We ran r²SCAN+rVV10 on a film of MoP(0001) on AlWO4(20-1) (remark: this method failed a lab check: work of separation) and found that its work of interfacial separation is 1.91 J/m^2.
When P-3m1 Co2AlSi2(11-20) on P-4m2 Ga2AsP(100) [zincblende (110)], fit 2 is calculated with r²SCAN+rVV10, the minimum interfacial distance is 2.24 Å and the interface dipole (ID) is 0.355 eV.